Computed values

| crystal | system | theory | remark | binding energy (positive if bound) relative to interstitial H 6.3 Å into the Ge (Fermi level at the VBM of Ge) [eV] | binding energy (positive if bound) relative to interstitial H 6.3 Å into the Ge (Fermi level at mid-gap of Ge) [eV] | binding energy (positive if bound) relative to interstitial H 6.3 Å into the Ge (Fermi level at the CBM of Ge) [eV] |
|---|---|---|---|---|---|---|
| a Ge dangling bond (backed by three Ge) with added H near the interface of GeO2 on Ge(001) | 1.5 Å into the Ge from interface 2 | HSE06 | one site in one model; a lower structure may be missing; not checked against measurements | 2.08 | 2.10 | 1.43 |